Calculated properties

According to DFT (PBEsol), yttrium and vanadium co-doped tetragonal-phase Hf₀.₅Zr₀.₅O₂ (P42/nmc), at 9.38% and 9.38% of cation sites, respectively (unstressed, disorder represented by a single Hf₁₃Zr₁₃Y₃V₃O₆₄ quasirandom cell) (remark: not checked against measurements) has a calculated band gap (counting any defect levels) of 2.16 eV.
At the r2SCAN+rVV10 level, the reaction Ta-O + H2S → Ta-SH + H-O of one molecule with one Ta-O bond in a-Ta₂O₅ (product structure from scission of a representative 1.87 Å bond in a 135° Ta–O–Ta bridge, target Ta originally bound to 6 O, departing O to 2 Ta) (remark: a learned potential made the glass; other bonds change too; the molecule splits at another bond first; the attacked bond doesn't fully break) shows a Bader charge of the attacked Ta of 2.91 e, a Bader charge of the leaving O of -1.30 e, a Bader charge of the molecule's S of -0.42 e and a Bader charge of the transferred H of 0.66 e.
At the rev-vdW-DF2 level, SiH₃CH₃ on the CH₂CHCH₂-modified CoSi₂(111) slab (silicon termination, initial CH₂CHCH₂ surface density 6.3 per nm²) (cell cross-section 1.12 nm^2) (remark: the surface itself rearranges; the search may have missed a lower arrangement of the layer) shows a C-H bond length within the adsorbate of 1.10 Å, a C-Si bond length within the adsorbate of 1.88 Å and a longest Si-H bond length within the adsorbate of 1.50 Å.
According to HSE06 hybrid DFT, a pair made of substitutional Se and substitutional B (Se_Si–B_Si) in diamond cubic elemental silicon (space group Fd3̄m) (total magnetic moment 0 μB for q = +1 and 1 μB for q = 0) (remark: such barriers missed their lab check, and real ones can be far lower) has a Marcus capture barrier (electron capture at charge +1) of 0.47 eV.
According to HISS + transition-state theory with a kT/h prefactor, O vacancy in the vicinity of the a-InGa₃Zn₂O₈/a-Al₂O₃ interface (2.3 Å into the amorphous InGa3Zn2O8 from interface 2, total charge 0, reaction: the O vacancy + H2 → 2 H on its cations) (remark: one path at one site in one model; only one step of a longer route, starting from an intermediate; not checked against measurements) has a log10 of the zero-point-corrected forward rate per second (at 125 °C) of 6.9, a log10 of the zero-point-corrected forward rate per second (at 400 °C) of 9.6, a log10 of the zero-point-corrected reverse rate per second (at 125 °C) of -7.6 and a log10 of the zero-point-corrected reverse rate per second (at 400 °C) of 1.0.
At the r2SCAN ΔSCF on r2SCAN+rVV10 geometries level, an N atom (bonded to 2 H and C, and to Ir of the surface) of intact adsorbed MeNH2 on bare Ir(111) (coverage 0.98 per nm²) (remark: not checked against measurements) shows a core-level N 1s binding-energy shift (relative to N bonded to 2 H and C in gaseous MeNH2, after adding the adsorbate-free surface's work function) of 0.41 eV, an initial-state part of the N 1s shift (relative to N bonded to 2 H and C in gaseous MeNH2, after adding the adsorbate-free surface's work function) of 3.81 eV and a final-state (screening) part of the N 1s shift (relative to N bonded to 2 H and C in gaseous MeNH2, after adding the adsorbate-free surface's work function) of -3.40 eV.
According to r2SCAN+rVV10, initially bare tetragonal SrTiO3(001), TiO2-ended, after adsorbing 2.5 HCl per nm² (1.21 nm² cell) (remark: from a provisional projection) has a mean Cl-Ti ICOHP (added Cl bonded to 1 Ti) of -4.50 eV and a mean Cl-Ti bond order ICOBI (added Cl bonded to 1 Ti) of 0.90.
At the r2SCAN meta-GGA level, an O atom (bonded to 2 Ga and 1 Zn; 3.34 Å from the defect) at interstitial H (charge -1; as H on metal; nearest metals In at 1.7 Å, Ga at 2.5 Å, Ga at 3.1 Å, Ga at 3.1 Å and In at 3.2 Å) in amorphous In-Ga-Zn oxide (In:Ga:Zn = 1:2:1) (remark: such values missed their lab check; a learned potential made the glass; usually not the lowest form at this charge) shows a quadrupole coupling C_Q of ¹⁷O of 5.74 MHz and a field-gradient asymmetry η of 0.51.
At the ωB97M-V//ωB97X-D3(BJ) level, the gas-phase protolysis of the tantalum complex Ta(N(CH₃)₂)5 by HCOOH to give Ta(N(CH₃)₂)4(HCOO) + HN(CH₃)₂ (remark: this method missed its lab check on transition metals' reaction enthalpies) shows a reaction enthalpy at 298 K of -100.4 kJ/mol, a Gibbs energy of reaction at 100 °C and 1 bar of -104.0 kJ/mol, a Gibbs energy of reaction at 200 °C and 1 bar of -104.8 kJ/mol, a Gibbs energy of reaction at 300 °C and 1 bar of -105.6 kJ/mol and a Gibbs energy of reaction at 400 °C and 1 bar of -106.4 kJ/mol.
At the r2SCAN on HSE06 geometries level, a pair made of a N-site vacancy and a Li dopant on an Al site (V_N–Li_Al) in wurtzite aluminium nitride (space group P6₃mc) (charge +2, spin 1/2, about Cs symmetry, nucleus: Al with 4 N at 1.87 to 1.88 Å, 1.88 Å from the atom with the most spin) shows a quadrupole coupling eQVzz/h of ²⁷Al of -2.07 MHz and a net spin on the atom (in its Voronoi cell) of -0.001 electrons.
At the PBEsol ΔSCF on r2SCAN geometries level, an added N atom (bonded to 3 Hf at 2.03 to 2.09 Å; 4.5 Å into the monoclinic HfO2(010) from the electrode's outer plane) at N on O's site (4.5 Å into the monoclinic HfO2(010) from the electrode's outer plane) in a stack of monoclinic HfO2(010) between Mo(110) electrodes with 5.6 more O per nm² (remark: atoms' shifts narrowly missed their lab check; one small model of the interface; the oxide's binding energies are probably too high) shows a core-level N 1s binding energy (from the Fermi level, calibrated to one measured line) of 395.94 eV.
According to r2SCAN ΔSCF, a pair made of a Ge-site vacancy and a Sb dopant on a Ge site (V_Ge–Sb_Ge) in tetragonal germanium(IV) oxide (charge -3, atom: O with 2 Ge at 1.75 to 1.76 Å, 2.0 Å from the defect) (remark: such values missed their lab check) has a core-level O 1s binding-energy shift (relative to the perfect crystal) of -2.64 eV, an initial-state part of the O 1s shift (relative to the perfect crystal) of -2.84 eV and a final-state (screening) part of the O 1s shift (relative to the perfect crystal) of 0.20 eV.
According to r2SCAN with semicore states, an O atom (bonded to 2 In and 2 Zn at 2.00 to 2.19 Å) in amorphous indium-zinc oxide (1:2 In:Zn) (pristine, quenched model 3) (remark: such values missed their lab check; a learned potential made the glass) has a quadrupole coupling C_Q of ¹⁷O of 2.72 MHz.
At the r2SCAN meta-GGA level, an O atom (neighbours Ga at 1.86 Å (which has 5 O), Ga at 1.87 Å (5 O), In at 2.18 Å (5 O); 3.97 Å from the defect) at interstitial H (charge -1; as H on metal; nearest metals In at 1.8 Å, In at 1.9 Å, Ga at 2.8 Å, In at 3.1 Å and In at 3.4 Å) in amorphous indium-gallium oxide (3:1 In:Ga) (remark: such values missed their lab check; a learned potential made the glass; usually not the lowest form at this charge) shows a quadrupole coupling C_Q of ¹⁷O of 5.49 MHz and a field-gradient asymmetry η of 0.33.
At the r2SCAN molecular dynamics level, a recoiling Al atom in aluminium antimonide (AlSb) (space group F4̄3m) (PKA bonded to 4 Sb, 144-atom supercell, 0 K, recoil along [1 1 0.17], 28° from the direction to a bonded neighbor, impact parameter 0.5 Å relative to the Al atom 4.3 Å ahead) shows a farthest excursion of the struck atom (after a recoil of 17.2 eV) of 7.36 Å.
According to r2SCAN with HSE06 band edges, Ar at an interstitial site (Arᵢ) in ordered ZnSe₀.₂₅S₀.₇₅ (space group P4̄3m) (ordered structure, atoms exchanged with the bulk elements) (remark: a lower state may be missing; not checked against measurements) has a formation energy with Fermi level in mid gap of 4.57 eV and a most stable charge with Fermi level in mid gap of 0.00 e.
According to r2SCAN+rVV10, the etch step (*Ge)2(*GeH)Ge(SH) + H2O(g) + H2O(g) → (*Ge)2Ge(OH)(SH) + *GeH2 + H2O(g) (H2O breaking the Ge-Ge dimer bond, with a second H2O as the proton's relay) on Ge(100)-(2×1):H,SH in which every dimer carries one SH and one H and every SH sits on the same side of the row (site atom Ge initially bonded to S (2.26 Å) and three Ge (2.45, 2.46, 2.50 Å), 1.28 nm² supercell) has a length of the new Ge-O bond in the product of 1.81 Å and a length of the new Ge-H bond in the product of 1.53 Å.
At the r2SCAN+rVV10 level, one H2 molecule in a-ZnSnO₃ (remark: not checked against measurements; a learned potential made the glass; for the intact gas, which may also react with the glass; in some cells a lower site may be missing) shows a solution energy at the lowest site (from the free gas, negative if bound, median over 3 cells) of 0.26 eV and a solution energy at the lowest site with zero-point energy (from the free gas, negative if bound, median over 3 cells) of 0.41 eV.
At the r2SCAN+rVV10 level, the short-circuited TaN(111)/Pca2_1-Hf₀.₅Zr₀.₅O₂(001)/TaN(111) heterostructure with each electrode terminated by its Ta plane (8 cation planes thick, ordered alloy, rock-salt TaN strained to fit the film, abrupt single-domain model, polarization counted from cubic fluorite, with 1/2 O removed and 1/2 N added for each outermost cation at its top interface, polarized toward the top interface, planes counted from the interface that the polarization points away from) (remark: not checked against measurements; an electrode reconstructed) shows a mean cation Bader charge in cation plane 7 of 2.64 e and a mean cation Bader charge in cation plane 8 of 2.08 e.
According to rev-vdW-DF2, gaseous Cd2Br4, the dimer of CdBr2 (from the crystal with space group P63mc, 2 formula units per primitive cell) has a dipole moment of 0.00 D and a lowest harmonic wavenumber of 12 cm-1.
According to PBEsol on HSE06 geometries, a pair made of F at an interstitial site and a W dopant on an In site (Fᵢ–W_In) in indium gallium zinc oxide (InGaZnO₄) (space group P2/m) (Ga and Zn ordered in rows, charge +1, spin 1/2, on the In site with 6 O at a mean 2.19 Å, about Cs symmetry, nucleus: F with 2 In at 2.19 Å, 3 O at 2.21 to 2.46 Å and 1 Ga at 2.33 Å, part of the defect, 3.52 Å from the atom with the most spin) (remark: sensitive to the k-mesh; rough, as it's sensitive to the k-mesh; in a test radical the isotropic part was over 25% off the all-electron value) has an isotropic ¹⁹F hyperfine coupling a of 4.41 MHz and an axial ¹⁹F hyperfine coupling b (A∥ = a + 2b) of -2.76 MHz.
According to DD-RSH-CAM, a Rh dopant on a Zn site (Rh_Zn) in zinc-blende ZnTe (remark: this charge state isn't settled) has a distance from the Rh atom to its nearest neighbour, Te (charge +1) of 2.60 Å, a displacement of the Rh atom from the lattice site (charge +1) of 0.05 Å, a distance from the Rh atom to its nearest neighbour, Te (charge 0) of 2.63 Å, a displacement of the Rh atom from the lattice site (charge 0) of 0.06 Å, a distance from the Rh atom to its nearest neighbour, Te (charge -1) of 2.61 Å and a displacement of the Rh atom from the lattice site (charge -1) of 0.27 Å.
According to RPBE//r2SCAN+rVV10, the etch reaction PbF2(s) + C2H6(g) → PbF(C2H5)(g) + HF(g) of solid PbF₂ (space group Fm-3m) (remark: only r2SCAN+rVV10 has a lab check's verdict) has an overall reaction energy per atom removed of 3.07 eV.
At the r2SCAN+rVV10//rev-vdW-DF2 level, SiH₂SiH₂/Si-terminated Mo₃Si(110) with an Cl precoverage of 4.4 nm⁻² (cell cross-section 1.35 nm^2) (remark: the same calculation in rev-vdW-DF2 missed its lab check on clean surfaces) shows a formation energy (against SiH4(g) and H2(g)) of -2.23 eV and a change in adsorption energy from the clean surface (positive if weaker) of -0.22 eV.
At the r2SCAN+rVV10 level, the etch step (*N)SiF3 + HF(g) → *NH + SiF4(g) (HF breaking the last Si-N back bond; once the site has reacted with 2 HF) on amorphous Si3N4 with 4.3 NH2 and 4.3 NH per nm² (at the Si that starts bonded to F at 1.57, F at 1.58, F at 1.59 and N at 1.68 Å, whose 1.68 Å bond breaks, 1.16 nm² cell) (remark: not checked against measurements; one patch of a glass that a learned potential made; one site of one small amorphous model; the reference surface relaxed to a lower form; the surface is metastable, as it has a lower form) shows an adsorption energy before reaction (negative if bound) of -0.84 eV.
At the r2SCAN meta-GGA level, an O atom (bonded to 2 Ga and 1 Zn; 3.27 Å from the defect) at interstitial H (charge -1; as H on metal; nearest metals Zn at 1.6 Å, Zn at 1.7 Å, Zn at 2.8 Å, Ga at 3.0 Å and Zn at 3.1 Å) in amorphous gallium-zinc oxide (2:1 Ga:Zn) (remark: not checked against measurements; a learned potential made the glass; usually not the lowest form at this charge; without the cell's charged background, about 0.2 eV higher per unit of positive charge; with the core hole its sign may differ) shows an initial-state O 1s binding-energy shift (relative to its element's mean in the defect-free film) of 0.14 eV and an initial-state O 1s binding-energy shift (relative to the same atom without the defect) of 0.04 eV.
At the r2SCAN+rVV10 level, a 4-atom Mg cluster on Ru(0001) (lowest form found, unreacted with the surface) (remark: this method missed its lab check; the program warned about an electronic state) shows a binding energy per atom against isolated adatoms (positive if bound) of -0.11 eV, an energy to detach one atom as an isolated adatom of -0.18 eV, an energy per atom relative to the bulk metal of -0.77 eV, a binding energy per atom against free atoms (positive if bound) of 2.59 eV and an energy to split into adsorbed clusters of 2 and 2 atoms of -0.23 eV.
At the HISS level, N replacing O, plus added F, near the interface of an amorphous SiO₂ layer on amorphous InGaZnO₄ (6.5 angstroms inside the InGaZnO₄ (amorphous) from interface 1) (remark: one site in one model; includes a wider rearrangement of the stack; an unsure charge correction; the same calculation in HSE06 missed its lab check) shows a transition level above valence band of amorphous InGaZnO4 (+4/+3) of 2.42 eV.
According to r2SCAN+rVV10, a shorted capacitor of wurtzite Al0.67Sc0.33N (0001) between Rh(111) electrodes (8 cation planes thick, ordered alloy with zigzag chains of the rarer cation, fcc Rh strained to fit the film, abrupt single-domain model, polarized from bottom to top, with one N moved from the film's outermost layer into the electrode at the bottom interface, one per 83 Å², neutral cell, planes counted from the interface that the polarization points away from) (remark: not checked against measurements) has a defect-induced band shift relative to the Fermi level in cation plane 7 of -0.02 eV and a defect-induced band shift relative to the Fermi level in cation plane 8 of -0.01 eV.
According to binary-encounter-Bethe (BEB) theory on G0W0 levels//ωB97X-D3(BJ), gaseous ZnCl(OMe) (name: chloro(methoxo)zinc) (remark: this method missed its lab check) has a peak total electron-impact ionization cross section of 10.9 Å².
At the r2SCAN on r2SCAN+rVV10 geometries level, an N atom (in C7H12NZr; bonded to 2 C and Zr, and to Zr of the surface) of the adsorbed product of the step O-Zr(C5H5)(NMe2)2* → O-ZrH(C5H5)(NMe2)* + MeN=CH2 (earlier: ZrCp(NMe2)3 binds at O-H and loses NMe2 as HNMe2) on hydroxylated monoclinic ZrO₂(1̄11) surface (4.5 bridging OH/nm²) (surface coverage 0.75 nm⁻²) (remark: the product may have lower forms) shows a Bader charge of N (ground state) of -1.31 e, a Bader charge of N (with the core hole, counting its charge) of -1.22 e and an adsorbate's gain of Bader electrons with the core hole (which overstates the charge transfer) of 0.22.
According to HSE06-D3//r2SCAN+rVV10, MoF₆ on bare C-type (bixbyite) In₂O₃(111) (intact molecule, surface coverage 0.56 nm^-2) (remark: not checked against measurements; partly dissociated, with a bond stretched by over 18%; at best metastable, as a reacted form is lower in r2SCAN+rVV10; a bond of the surface opens) has an adsorption energy (negative if bound) of -2.10 eV.